Q: What does vdW-DF-cx give for YLaO2I2 [Imma, orthorhombic]?
A: The LaOI–YOI mixing energy (P4/nmm endmembers as reference) is 14.95 meV per atom.